Simulation summary

CsNiIrBr₆ (P312) by HSE => maximum absolute site-projected moment within Ni spheres 1.65 μB
YCrF₆ (Fm3̄m) by HSE => maximum absolute site-projected moment within Cr spheres 2.43 μB